At the DFT (LDA) level, MnAuF₆ (R3̄) shows a magnetization M of 0.25 μ_B/atom. At the rev-vdW-DF2 level, GaS (P6₃/mmc) shows a mean density of states in a window of roughly ±0.2 eV centred on EF of 0.293 states/eV per atom, a mean Fermi velocity ⟨vF⟩ of 7.993 10⁵ m/s and a ΔE (vs. R3m phase) of 259.6 meV/atom. At the hybrid DFT (HSE06) level, YCoGa₂ (Cmcm) (remark: without LO-TO splitting) shows a top zone-centre optical mode of 230 cm-1. At the DFT (r2SCAN) level, SrCaAgAs (F4̄3m) shows an E_form of -0.80 eV atom⁻¹. According to WC, Hf₂TiIr₉ (P3̄m1) has a mean density of states in a window of roughly ±0.4 eV centred on EF of 0.721 states/eV per atom. At the hybrid DFT (HSE06) level, LaYAg₂ (Fm3̄m) shows a calculated VBM–CBM gap of 0.00 eV. According to BLYP, PbSi3Ge4 (R3m) has an E_form of 0.14 eV atom⁻¹. According to DFT-PBEsol, ordered In₀.₃₇₅Ga₀.₆₂₅N (P3m1) has a bulk modulus B of 162 GPa.